Computed values

## 2H-WSe2, H interstitial
HSE results
total magnetization for charge state q = +1: 0 μB
total magnetization for charge state q = 0: 1 μB

## monoclinic ZrO2, Sr atom occupying a Zr lattice site neighboring a H interstitial
HSE results
remark: the host may rearrange around Sr_Zr–H_i(+1)
total magnetization for charge state q = +1: 0 μB

## rutile GeO2, As atom occupying a Ge lattice site neighboring a N atom occupying an O lattice site
HSE results
remark: As_Ge–N_O(+4) has rearranged away from the named sites; As_Ge–N_O(+4) may not be converged
total magnetization for charge state q = +4: 0 μB

## beta-Ga2O3, Li atom occupying a Ga lattice site
HSE results
remark: another spin is within 0.1 eV
total magnetization for charge state q = +1: 3 μB

## sinoite (Si2N2O), oxygen–silicon divacancy
HSE results
remark: the host may rearrange around v_O–v_Si(+2); a lower state of v_O–v_Si(+2) may be missing
total magnetization for charge state q = +2: 0 μB

## ZnTe (F-43m), vacancy of Te next to a vacancy of Te
HSE results
remark: v_Te–v_Te can rearrange into a lower defect
total magnetization for charge state q = +4: 0 μB
total magnetization for charge state q = +2: 0 μB
total magnetization for charge state q = 0: 0 μB

## c-BN, O atom occupying a N lattice site neighboring a S atom occupying a N lattice site
HSE results
total magnetization for charge state q = +2: 0 μB
total magnetization for charge state q = 0: 0 μB

## HfZrO4 (Pc), Ta on Hf's site, an ordered alloy
HSE results
remark: some electrons of Ta_Hf(-4) may be the host's own
total magnetization for charge state q = -4: 1 μB